Ba2Mg2TeSe3 (Pm) by r2SCAN (remark: doubtful) → mean electron mass 0.66 electron masses
ZnCdMg2Te2Se2 (Pmm2, #25) by HSE06 → mean electron mass 0.17 electron masses
ZnCsAs (P-6m2, #187) by HSE06 → mean electron mass 0.10 electron masses
Zn3HgMgS3Te2 (Cm, #8) by r2SCAN → mean electron mass 0.15 electron masses
Pb4MgTe2S2Se (C2/m, #12) by r2SCAN+rVV10 → mean electron mass 0.21 electron masses
NbLi2AsO6 (R-3, #148) by optPBE-vdW → mean electron mass 0.74 electron masses
Zn2NaCsSb2 (P-3m1, #164) by r2SCAN → mean electron mass 0.08 electron masses
HgSnBaO2Cl2 (Cm, #8) by PBEsol → mean electron mass 0.97 electron masses
Cu2CdO4 (I41/amd) by PBEsol → mean electron mass 1.33 electron masses
VAu3SSe3 (R3m, #160) by MN12-L (remark: doubtful: the gap is so narrow that the bands may be inverted) → mean electron mass 0.46 electron masses
AgMgCsSe2 (Cmme, #67) by r2SCAN+D3(BJ) (remark: doubtful) → mean electron mass 0.39 electron masses
InLiK2Cl6 (P-3m1, #164) by r2SCAN+D3(BJ)-ATM → mean electron mass 0.62 electron masses